uncovered (111) face of iridium, C atom (bonded to O and Co, and to Ir of the surface; one of 4 alike) of intact adsorbed dicobalt hexacarbonyl tert-butylacetylene, coverage 0.63 × 10¹⁴ cm⁻² by PBEsol ΔSCF on r²SCAN+rVV10 geometries (remark: not checked against measurements; partly dissociated, with a bond stretched by over 18%; at best metastable, as a reacted form is lower) => core-level C 1s binding-energy shift (relative to C bonded to O and Co in gaseous CCTBA, a mean over 6 such atoms, after adding the adsorbate-free surface's work function) -1.84 eV
decomposition of adsorbed SiH2Cl2 to adsorbed SiHCl2 and adsorbed H on silicon-terminated C54 TiSi2(111) with 5.9 preadsorbed iodine atoms per square nanometer, 1.36 nm² of surface per periodic cell by optB88-vdW//rev-vdW-DF2 (remark: the same calculation in rev-vdW-DF2 missed its lab check on clean surfaces' barriers; the layer has a lower arrangement that the search missed; the surface itself rearranges; counts from the reactant's rearranged layer; the top may be too high, as its layer is in a higher form than the reactant's) => apparent activation energy relative to the gas-phase reactant 0.69 eV
uncovered (111) face of silver, O atom (in ClMoO2; bonded to Mo) of the adsorbed product of the step MoO2Cl2 → MoO2Cl* + Cl*, coverage 0.87 × 10¹⁴ cm⁻² by r²SCAN on r²SCAN+rVV10 geometries (remark: the product may have lower forms) => Bader effective charge of oxygen in the ground state -0.84 e, Bader charge of O with the core hole (hole charge included) -0.62 e, ΔN_Bader of the adsorbate (core-hole state minus ground state, overestimates charge transfer) 0.90
amorphous GaZnO_x (Ga/Zn = 1/5), Zn atom (bonded to 5 O at 1.92 to 2.50 Å), no defects, quench #7 by HSE06 on r²SCAN geometries (remark: such values missed their lab check; a learned potential made the glass) => QCC C_Q for Zn-67 22.1 MHz